Computed values

With DFT (r2SCAN), we obtain for Si diffusion along the Σ5 (310)[001] symmetric tilt grain boundary in bcc Mo (remark: this method missed its lab check) a segregation energy, E_seg, with respect to the most stable bulk site in Mo (negative for attraction) of -0.58 eV.